Simulation summary

Task: estimate the r²SCAN+U result for LiCoO2 (Fd-3m).
Answer: net magnetization 0.00 μ_B/atom

Q: What does r²SCAN give for Ag3NbS4 (P-43m)?
A: The net magnetization is 0.00 μ_B/atom.

Task: estimate the r²SCAN result for In2O5C (Cm).
Answer: net magnetization 0.00 μ_B/atom

Q: What does r²SCAN give for the radium gold silicide RaAu2Si2 (I4/mmm)?
A: The net magnetization is 0.00 μ_B/atom.